According to sX-LDA, a (11-20) film of Ba2Pt (about 9 Å thick, with Pd for the outermost Pt) has a computed bandgap energy of 0.00 eV.
At the HISS level, the (11-20) surface of CaMg2PBi (P3m1) (8.9 Å film) shows a computed bandgap energy of 1.61 eV.
At the HSE06 level, a (112̄0)-oriented surface of Nb₄AgSnC₂ (P6̄m2, #187) (6.3 Å slab) shows a computed bandgap energy of 0.00 eV.
At the evGW@r²SCAN level, BiIn3S6 (P21/m) shows a computed bandgap energy of 2.69 eV.
At the PBEsol level, In3GaB4As6Sb2 (P1) shows a computed bandgap energy of 0.00 eV.
At the HSE06 level, InAsP2Se6 (P21) shows a computed bandgap energy of 1.68 eV.
At the HISS+SOC level, a (110)-oriented surface of MgSbSe₂Br (C2/m, #12) (11.3 Å slab) shows a computed bandgap energy of 2.43 eV.
At the PBEsol level, a (101)-oriented surface of scheelite-type LiLuF₄ (9.2 Å slab) shows a computed bandgap energy of 6.32 eV. Experiment gives bulk LiLuF4 (scheelite, I41/a) a band gap of 10.4 eV (single crystal).